Simulation summary

We ran GFN1-xTB (tight binding) on Ge-site S (next to 4 Ge) in orthorhombic ordered Si0.5Ge0.4Sn0.1 (Imm2) (1/20 substitution) and found that its calculated E_LUMO − E_HOMO is 0.000 eV.

When Ge-site Ga in trigonal Sn2GeSTe2 (P3m1) (1/4 substitution) is calculated with DFT-PBE, the calculated E_LUMO − E_HOMO is 0.000 eV.

We ran PBE0@PBE on a neutral vacant Cl site in tetragonal cesium tetrachloropalladate(II) (P4/mmm) (28 atoms per supercell) and found that its calculated E_LUMO − E_HOMO is 2.749 eV, its total magnetic moment per cell is 1 μB and its maximum atom-resolved spin moment is 0.602 μB.

We ran DFT (LDA) on S-site Cl (site 2 of 4) in trigonal ordered Sn0.5Ge0.5S2 (P3m1) (doped with 25% chlorine) and found that its calculated E_LUMO − E_HOMO is 0.000 eV.

When Te-site I (next to 3 Bi) in rhombohedral BiSbSeTe2 (R3m) (25% I-doped, under +1.5% (0001) epitaxial strain) is calculated with DFT (LDA), the calculated E_LUMO − E_HOMO is 0.000 eV.

When a neutral Hf vacancy (site 3 of 3) in Hf3TiS8 (P2/m) (24-atom cell) is calculated with DFT (LDA) (remark: doubtful: the moment doesn't fit the electron count, so bands are partly filled on this k-mesh), the calculated E_LUMO − E_HOMO is 0.000 eV.

When neutral antisite Ga on the As sublattice in orthorhombic ordered Ga0.5Al0.5P0.5As0.5 (Pmm2) (32 atoms per supercell) is calculated with r2SCANh, the calculated E_LUMO − E_HOMO is 0.000 eV.

When a neutral vacant Li site (next to 4 Li and 4 Sb) in cubic lithium antimonide (Fm-3m) (32 atoms per supercell) is calculated with PBE0, the calculated E_LUMO − E_HOMO is 0.000 eV.

We ran DFT-PBE on Sb substituting for Sn in rock-salt SnSe (Fm-3m) (1 in 16) and found that its calculated E_LUMO − E_HOMO is 0.000 eV.

When Fe substituting for Ni in PtNiF4 (Cmmm) (1 in 4) is calculated with DFT (LDA) (remark: doubtful: the moment doesn't fit the electron count, so bands are partly filled on this k-mesh), the calculated E_LUMO − E_HOMO is 0.000 eV.

We ran PBE+D3 on InGaN2 (P3m1) and found that its calculated E_LUMO − E_HOMO is 0.164 eV.

We ran DFT-PBEsol on Sb-site Ge (next to 2 Al and 2 In) in orthorhombic ordered In0.5Ga0.25Al0.25Sb (Pmm2) (1/16 substitution) and found that its calculated E_LUMO − E_HOMO is 0.000 eV.

When a neutral vacant N site (site 2 of 2) in beta-silicon nitride (P63/m) (28 atoms per supercell) is calculated with DFT-PBE, the calculated E_LUMO − E_HOMO is 0.000 eV.

When Mo-site Bi (next to 6 Te) in trigonal ordered MoS0.5Se0.5Te (P3m1) (1/8 substitution) is calculated with LAK, the calculated E_LUMO − E_HOMO is 0.000 eV.

We ran DFT-PBE on Ga-site Sn in gallium arsenide (1/16 substitution) and found that its calculated E_LUMO − E_HOMO is 0.000 eV.

We ran DFT-PBEsol on a neutral vacant Ta site (site 1 of 2) in rhombohedral ordered K0.5Li0.5TaO3 (R3) (30 atoms per supercell) and found that its calculated E_LUMO − E_HOMO is 0.540 eV.

When S-site I in a sheet of HfSSe (doped with 14.3% iodine) is calculated with hybrid DFT (HSE06), the calculated E_LUMO − E_HOMO is 0.000 eV.

When neutral antisite As on the In sublattice (next to 1 As and 3 Sb) in monoclinic ordered In0.6Ga0.4As0.6Sb0.4 (Cm) (30 atoms per supercell) is calculated with r2SCAN+D4, the calculated E_LUMO − E_HOMO is 0.000 eV.

When C substituting for N (site 2 of 4) in Sn3N4 (P31c) (1 in 16) is calculated with DFT-PBE (remark: doubtful), the calculated E_LUMO − E_HOMO is 0.000 eV.

We ran DFT-PBEsol on monoclinic ordered In0.6Al0.4As0.2Sb0.8 (Cm) and found that its calculated E_LUMO − E_HOMO is 0.000 eV.

We ran HSE06@PBE on a neutral vacant Zn site (site 1 of 2) in tetragonal BeZn3O4 (I-42m) (32 atoms per supercell) and found that its calculated E_LUMO − E_HOMO is 1.607 eV, its total magnetic moment per cell is 2 μB and its maximum atom-resolved spin moment is 0.264 μB.

When Ge-site P in tetragonal ordered Ge0.25Si0.75 (P-4m2) (1/8 substitution) is calculated with DFT-PBEsol, the calculated E_LUMO − E_HOMO is 0.000 eV.

When a neutral Se vacancy in Hg2SSe (P3m1) (36-atom cell) is calculated with DFT-PBE, the calculated E_LUMO − E_HOMO is 0.000 eV.

When Sb-site Ge in trigonal In2AlAs2Sb (P3m1) (1/4 substitution) is calculated with DFT-PBEsol (remark: doubtful: the moment doesn't fit the electron count, so bands are partly filled on this k-mesh), the calculated E_LUMO − E_HOMO is 0.000 eV.

When trigonal ordered GaTe0.5Se0.25S0.25 (P3m1) is calculated with DFT (LDA), the calculated E_LUMO − E_HOMO is 0.193 eV.

When RuNiSi2 (Pmn21) is calculated with MS2, the calculated E_LUMO − E_HOMO is 0.133 eV.

We ran HSE06@PBE on neutral antisite S on the Se sublattice in orthorhombic Cd3SSeTe (Imm2) (30 atoms per supercell) and found that its calculated E_LUMO − E_HOMO is 1.220 eV.

We ran vdW-DF-cx on Mg-site In in cubic ordered Mg2Si0.25Ge0.75 (Pm-3m) (1/16 substitution) and found that its calculated E_LUMO − E_HOMO is 0.000 eV.

When Hg-site Cu in rhombohedral LiHgP (R3m) (biaxial ε_∥ = +3% on (111), doping level 1/8) is calculated with r2SCAN+D3(BJ), the calculated E_LUMO − E_HOMO is 0.000 eV.

We ran DFT-PBE on Al-site Zn (site 2 of 2) in monoclinic Ga2AlN2P (Cm) (doped with 16.7% zinc) and found that its calculated E_LUMO − E_HOMO is 0.000 eV.

When Te-site Sb (next to 3 Cd and 1 Zn) in trigonal ordered Cd0.5Zn0.5Se0.5Te0.5 (P3m1) (doped with 25% antimony) is calculated with PBE0, the calculated E_LUMO − E_HOMO is 0.000 eV.

When Se-site As (site 3 of 3) in trigonal ordered In0.5Ga0.5S0.25Se0.75 (P3m1) (doped with 16.7% arsenic) is calculated with PBE+D3(BJ), the calculated E_LUMO − E_HOMO is 0.000 eV.